Computed values

1. SnSe0.375Te0.625 in Pnma, random alloy: HSE06 calculated Eg (with SOC) 0.75 eV, calculated minimum direct energy gap 1.18 eV
2. Li7Ge2 (1 0 0) in #65, terminated by 2 Li, with Li3Ge beneath: r2SCAN γ_surf 0.58 J m⁻²